{"compound": "alpha-cristobalite SiO2", "space_group": "P41212", "system": "+1% biaxial strain in the (110) plane", "method": "r2SCAN", "energy relative to the unstrained structure [meV per atom]": 0.386, "half-trace of the in-plane stress tensor (compression negative) [GPa]": 0.424}
{"compound": "SrV2O6", "space_group": "C2/m", "system": "+2.4% biaxial strain in the (010) plane, other dimensions held", "method": "PBEsol", "energy relative to the unstrained structure [meV per atom]": 4.512}
{"compound": "O1-NiO2", "space_group": "P-3m1", "system": "+1.6% uniaxial strain along [1-100], other dimensions held", "method": "r2SCAN+D3(BJ)", "energy relative to the unstrained structure [meV per atom]": 2.999, "uniaxial stress σ (positive in tension) [GPa]": 6.096}
{"compound": "ordered In0.5Al0.5P0.5As0.5", "space_group": "Pmm2", "system": "+1.5% [001] uniaxial strain", "method": "rMS-RPBEl", "energy relative to the unstrained structure [meV per atom]": 1.163, "uniaxial stress σ (positive in tension) [GPa]": 0.996}
{"compound": "CSi", "space_group": "P4_2/mnm", "system": "biaxially strained by -1.6% in the (001) plane", "method": "SCAN", "energy relative to the unstrained structure [meV per atom]": 8.661, "half-trace of the in-plane stress tensor (compression negative) [GPa]": -8.142}
{"compound": "Pd2Ta3", "space_group": "I4/mmm", "system": "biaxially strained by -2% in the (001) plane", "method": "SevenNet-0 (machine-learned potential)", "energy relative to the unstrained structure [meV per atom]": 5.137, "half-trace of the in-plane stress tensor (compression negative) [GPa]": -2.401}
{"compound": "ordered Cd0.25Hg0.75S0.25Te0.75", "space_group": "Amm2", "system": "biaxially strained by +0.8% in the (001) plane", "method": "Stillinger-Weber (force field)", "energy relative to the unstrained structure [meV per atom]": 0.767, "half-trace of the in-plane stress tensor (compression negative) [GPa]": 0.472}
{"compound": "chalcopyrite AgInSe2", "space_group": "I-42d", "system": "+1.5% biaxial strain in the (110) plane", "method": "LDA", "energy relative to the unstrained structure [meV per atom]": 2.855, "half-trace of the in-plane stress tensor (compression negative) [GPa]": 1.127}
{"compound": "ordered In0.6Al0.4As0.2Sb0.8", "space_group": "R3m", "system": "biaxially strained by -1.5% in the (0001) plane", "method": "BEEF-vdW", "energy relative to the unstrained structure [meV per atom]": 4.320, "half-trace of the in-plane stress tensor (compression negative) [GPa]": -1.423}
{"compound": "BiCl6CsCu2", "space_group": "R-3", "system": "-1% [0001] uniaxial strain", "method": "SevenNet-0 (machine-learned potential)", "energy relative to the unstrained structure [meV per atom]": 0.058, "uniaxial stress σ (positive in tension) [GPa]": -0.054}
{"compound": "Ga2SeTe2", "space_group": "Cc", "system": "(010) plane strained biaxially by -1.5%, remaining dimensions unchanged", "method": "r2SCAN", "energy relative to the unstrained structure [meV per atom]": 2.993, "half-trace of the in-plane stress tensor (compression negative) [GPa]": -1.097}
{"compound": "tungstenite (S2W)", "space_group": "P6_3/mmc", "system": "[0001]–[11-20] shear strain: +1.2%", "method": "r2SCAN+rVV10", "energy relative to the unstrained structure [meV per atom]": 0.142, "shearing stress [GPa]": 0.195}